DFT results

1. trigonal Be2YNbSi2 [No. 164], under biaxial strain of +2% in the (0001) plane: MACE-MPA-0 (machine-learned potential) E_strained − E_unstrained 9.888 meV atom⁻¹, ⟨σ∥⟩ (tension positive) 5.100 GPa
2. monoclinic Ga3AlSbPAs2 [No. 6], under biaxial strain of +0.75% in the (001) plane: GFN1-xTB (tight binding) E_strained − E_unstrained 1.003 meV atom⁻¹, ⟨σ∥⟩ (tension positive) 0.876 GPa
3. trigonal HfZr2CN2 [No. 156], under biaxial strain of -1% in the (11-20) plane: PET-OMAD-S (machine-learned potential) E_strained − E_unstrained 3.593 meV atom⁻¹, ⟨σ∥⟩ (tension positive) -4.856 GPa
4. orthorhombic Ag5PS4I2 [No. 38], under biaxial strain of +2% in the (001) plane: PBEsol E_strained − E_unstrained 2.947 meV atom⁻¹, ⟨σ∥⟩ (tension positive) 1.031 GPa
5. trigonal PbSi7C8 [No. 156], -3% axial strain in the [0001] direction: MACE-MPA-0 (machine-learned potential) E_strained − E_unstrained 13.55 meV atom⁻¹, longitudinal stress in uniaxial tension (+) or compression (−) -12.56 GPa
6. InAlO3 [R32], -1.5% biaxial strain in the (0001) plane: PBEsol E_strained − E_unstrained 6.649 meV atom⁻¹, ⟨σ∥⟩ (tension positive) -6.590 GPa
7. orthorhombic Ba3Ti2O7 [No. 42], under biaxial strain of -1% in the (001) plane: rigid-ion Morse (force field) (remark: doubtful) E_strained − E_unstrained 2.638 meV atom⁻¹, ⟨σ∥⟩ (tension positive) -2.986 GPa
8. wurtzite AlP [No. 186], under biaxial strain of -1.2% in the (11-20) plane: GFN1-xTB (tight binding) E_strained − E_unstrained 2.673 meV atom⁻¹, ⟨σ∥⟩ (tension positive) -1.672 GPa
9. D023 ZrAl3 [I4/mmm], -1% biaxial strain in the (001) plane: SevenNet-l3i5 (machine-learned potential) E_strained − E_unstrained 1.717 meV atom⁻¹, ⟨σ∥⟩ (tension positive) -1.627 GPa
10. Ge9Si [I-4m2], +2.4% shear strain between [001] and [100]: Tersoff (force field) E_strained − E_unstrained 2.701 meV atom⁻¹, σ_shear 1.611 GPa
11. tetragonal B2NAs [No. 115], under biaxial strain of +0.5% in the (110) plane: r²SCAN E_strained − E_unstrained 0.640 meV atom⁻¹, ⟨σ∥⟩ (tension positive) 2.375 GPa
12. orthorhombic SiGe [No. 51], under biaxial strain of -3% in the (010) plane, other dimensions fixed: Tersoff (force field) E_strained − E_unstrained 27.56 meV atom⁻¹, ⟨σ∥⟩ (tension positive) -7.382 GPa
13. orthorhombic NbW2Mo2Si10 [No. 69], under biaxial strain of -0.8% in the (100) plane: PET-OMAD-S (machine-learned potential) E_strained − E_unstrained 2.715 meV atom⁻¹, ⟨σ∥⟩ (tension positive) -4.146 GPa
14. rhombohedral SbInNi2O6 [No. 146], under biaxial strain of +1% in the (0001) plane: SevenNet-l3i5 (machine-learned potential) E_strained − E_unstrained 2.013 meV atom⁻¹, ⟨σ∥⟩ (tension positive) 2.792 GPa
15. Ga6P5As [P-4m2], +1% uniaxial strain along [100]: PET-MAD-S 1.6 (machine-learned potential) E_strained − E_unstrained 0.731 meV atom⁻¹, longitudinal stress in uniaxial tension (+) or compression (−) 1.172 GPa
16. orthorhombic V3B4 [No. 71], under biaxial strain of -0.8% in the (001) plane: MACE-MPA-0 (machine-learned potential) E_strained − E_unstrained 2.715 meV atom⁻¹, ⟨σ∥⟩ (tension positive) -6.436 GPa
17. cubic Mn4Ni3Pd [No. 229], under biaxial strain of +3% in the (111) plane, other dimensions fixed: LDA (remark: doubtful) E_strained − E_unstrained 26.11 meV atom⁻¹
18. rhombohedral Li2NbBiO6 [No. 146], under biaxial strain of +1.2% in the (0001) plane: PBE E_strained − E_unstrained 2.098 meV atom⁻¹, ⟨σ∥⟩ (tension positive) 2.626 GPa
19. rhombohedral Ge7Si3 [No. 160], under biaxial strain of -0.5% in the (11-20) plane: Tersoff (force field) E_strained − E_unstrained 0.636 meV atom⁻¹, ⟨σ∥⟩ (tension positive) -0.944 GPa
20. GaSe, 2D slab, under an in-plane biaxial strain of +2%: r²SCAN E_strained − E_unstrained 7.189 meV atom⁻¹, mean normal membrane stress (tension positive) 1.778 N/m
21. antifluorite Li2Te, +2.25% axial strain in the [001] direction: PET-MAD-S 1.6 (machine-learned potential) E_strained − E_unstrained 1.475 meV atom⁻¹, longitudinal stress in uniaxial tension (+) or compression (−) 0.903 GPa
22. tetragonal Pb2SeTe [No. 99], -0.5% axial strain in the [001] direction: LDA E_strained − E_unstrained 0.209 meV atom⁻¹, longitudinal stress in uniaxial tension (+) or compression (−) -0.454 GPa
23. cubic ZnTe [No. 216], under biaxial strain of +0.75% in the (001) plane: MACE-MPA-0 (machine-learned potential) E_strained − E_unstrained 0.569 meV atom⁻¹, ⟨σ∥⟩ (tension positive) 0.404 GPa
24. monoclinic SnGeSiN4 [No. 6], under biaxial strain of +4.5% in the (100) plane: PET-OMAD-S (machine-learned potential) E_strained − E_unstrained 43.45 meV atom⁻¹, ⟨σ∥⟩ (tension positive) 11.55 GPa